DFT results

crystal, symmetry, system, functional, result
ordered Si0.5Ge0.5, P-6m2, -1.5% (10-10) biaxial strain, PBEsol, lowest optical phonon at the zone centre (negative if imaginary) 59.19 cm⁻¹
white tin (tin), -, +2% (001) biaxial strain, PBE+D3, density of states within about 0.2 eV of the Fermi level 0.484 states/eV per atom; mean Fermi velocity 12.63 10⁵ m/s
AgSbBr4, P2/m, under 1 GPa, PET-OMAD-S (machine-learned potential), volume 29 Å³/atom
YCu2Ge2, I4/mmm, -, LDA, volume 16 Å³/atom